Calculated properties

Crystal & Case & Method & Remark & He ion energy at which the maximum energy transfer equals the threshold recoil energy [eV] & Ne ion energy at which the maximum energy transfer equals the threshold recoil energy [eV] & Ar ion energy at which the maximum energy transfer equals the threshold recoil energy [eV] & Kr ion energy at which the maximum energy transfer equals the threshold recoil energy [eV] & Xe ion energy at which the maximum energy transfer equals the threshold recoil energy [eV] & Electron energy E_e required to produce the threshold recoil in a head-on elastic collision [keV] \\
\hline
fluorinated monoclinic HfO2(001), with 7.6 bridging F per nm² & recoil ejection of O from the surface, kick 25° from the outward normal at a random open azimuth to the O atom, which has 2 O-Hf bonds to the surface and lies 0.21 Å below the highest atom, 1.06 nm² cell at 0 K & r2SCAN molecular dynamics & not checked against measurements; a weaker kick sends it skimming sideways, and might free it in the end; from the kinematics of one elastic head-on hit from behind, so not a sputtering threshold & 20.0 & 13.0 & 15.7 & 23.8 & 33.1 & 86.3 \\